Computed values

1. (001)-oriented anatase TiO₂ after surface hydroxylation (4.7 × 10¹⁴ terminal OH groups/cm²), surface O atom (bonded to H and 2 Ti; 1.1 Å below the adsorbate-free surface's top heavy atom) beside the adsorbed product of the step O-TiCl3* + H2O → O-TiCl2(OH)* + HCl (earlier: TiCl4 binds at O-H and loses Cl as HCl), surface concentration Γ = 0.78 nm⁻²: PBEsol ΔSCF on r²SCAN+rVV10 geometries (remark: its lab check passed, but had no case like this; the real surface's full reconstruction is left out; the product may have lower forms) O 1s core ionization energy (relative to the vacuum level of the surface with no adsorbate, calibrated using one experimental peak) 537.10 eV, O 1s relative binding energy (substrate line set to zero) 1.41 eV
2. wurtzite-type ZnO with sodium substituted on 4.17% and gallium on 4.17% of the cation sites, zero pressure, single Zn₄₄Na₂Ga₂O₄₈ SQS realization, uniform (no nucleation or domain walls) switching through the layered hexagonal structure: HSE06 on r²SCAN+rVV10 geometries theoretical E_g (at the transition state) 2.6 eV
3. isolated Cd atom on substrate-free 1H-WSe₂ single layer with two side-by-side through-thickness Se divacancies, adsorption site, 77-atom periodic sheet: r²SCAN+rVV10 highest occupied level relative to vacuum on the atom side -5.01 eV, LUMO energy relative to the vacuum level on the atom's side -4.34 eV
4. reaction Al(N(CH3)2)* → Al* + N(CH3)2* on Al/Cu-terminated η2-CuAl(001) (axes b < c < a): r²SCAN+rVV10//rev-vdW-DF2 (remark: this method puts whole depositions too far uphill) reaction energy E_rxn, non-interacting separate adsorbates 0.50 eV
5. BaF2(111), reaction Ba(HCOO)2* → Ba vacancy + Ba(HCOO)2(g) at a top Ba atom (originally bonded to 7 F), 1.48 nm² cell: r²SCAN+rVV10 (remark: not checked against measurements) energy change on desorption of the etch product 5.25 eV
6. amorphous Hf2Si2O5N2, reaction Hf-O + NH3 → Hf-NH2 + H-O of one molecule with one Hf-O bond, at one 1.96 Å bond picked for a low product, with the attacked Hf bonded to 6 O, and the leaving O to 2 Hf at an angle of 147° to the bond: transition-state theory on r²SCAN+rVV10 (remark: not checked against measurements; a learned potential made the glass; other bonds change too; the search is unsure in glasses with a metal; the attacked bond doesn't fully break; no tunnelling or back reaction) log10(r/s⁻¹) for the per-bond rate r at 400 °C and an equilibrium gas pressure of 1 bar 3.5, log10(r/s⁻¹) for the per-bond rate r at 900 °C and an equilibrium gas pressure of 1 bar 5.3
7. amorphous In-Zn oxide (In:Zn = 1:3), O atom (neighbours Zn at 1.89 Å (which has 3 O), Zn at 2.06 Å (4 O), Zn at 2.06 Å (4 O), In at 2.25 Å (5 O); 1.57 Å from the defect) at an O vacancy (charge +2; the missing O was bonded to 1 In and 3 Zn; nearest metals Zn at 2.1 Å, Zn at 2.1 Å, In at 2.5 Å, Zn at 2.8 Å and In at 3.3 Å), 1 eV broadening, energy scale calibrated to ZnO's measured peak: r²SCAN with a full core hole (remark: such values missed their lab check; a learned potential made the glass) E_onset (O K-edge, σ = 0.25 Mb) 531.99 eV, O K-edge absorption centroid position in the 528–548 eV window 538.46 eV, energy of the 1st of 4 peaks in the oxygen K-edge X-ray absorption spectrum 533.9 eV, absorption peak position E_peak at the O K edge (peak 2 of 4) 536.2 eV, position of the 3rd of 4 oxygen K-edge X-ray absorption peaks 540.6 eV, O K-edge XAS peak position (4th of 4 peaks) 544.2 eV
8. wurtzite GaN (P63mc), Cl on N's site, charge +2: HSE06 (partly with r²SCAN force constants) + T-matrix (remark: not checked against measurements; the defect's scattering is probably a little low; a charged defect's resonance can depend on the cell's size) ν_res, lowest resonant scattering frequency of phonons, sharp or broad, from phase shifts 3.3 THz
9. beta-Si3N4 (P63/m), interstitial As, charge +2, 1 unpaired electron: r²SCAN + T-matrix (remark: not checked against measurements; the defect's scattering is probably a little low; a charged defect's resonance can depend on the cell's size; leaves out scattering by the defect's spin or reorientation; this method makes the pure crystal's conductivity far too high; rough, as an atom is too loosely held to be harmonic) ν_res, lowest resonant scattering frequency of phonons, sharp or broad, from phase shifts 1.6 THz
10. an O vacancy near the interface of SiO2 on Si(001) (model 3), 5.7 Å into the amorphous SiO2 from interface 1, total charge 0, reaction: Si-Si + NH3 → Si-NH2 + H-Si: r²SCAN+rVV10 (remark: one path at one site in one model; an end point may not be fully relaxed; may include a change elsewhere in the stack; the path dips below its start; not checked against measurements) E_IS relative to neutral site + NH₃(g) -0.62 eV
11. hexagonal lanthanum oxide, substitutional C impurity at the La site, total spin moment of 1 μB in the 0 charge state and 0 μB in the -1 charge state, with a metastable structure in the 0 charge state: DD-r²SCAN (remark: it has rearranged away from the named sites; one charge is never the lowest (negative U)) mass-weighted structural difference ΔQ = (Σ m_i ΔR_i²)^½ between charge states 0 and -1 5.55 amu^½ Å, max. atomic displacement, 0/-1 0.87 angstrom
12. hydroxylated m-ZrO₂(1̄11) at a bridging OH coverage of 4.5 nm⁻², O atom (in C4H13HfN2O; bonded to H and Hf, and to Zr of the surface) of the adsorbed product of the step O-Hf(NMe2)3* + H2O → O-Hf(NMe2)2(OH)* + HNMe2 (earlier: Hf(NMe2)4 binds at O-H and loses NMe2 as HNMe2), surface concentration Γ = 0.75 nm⁻²: PBEsol ΔSCF on r²SCAN+rVV10 geometries (remark: its lab check passed, but had no case like this; the product may have lower forms) O 1s core ionization energy (relative to the vacuum level of the surface with no adsorbate, calibrated using one experimental peak) 536.84 eV, O 1s relative binding energy (substrate line set to zero) 2.02 eV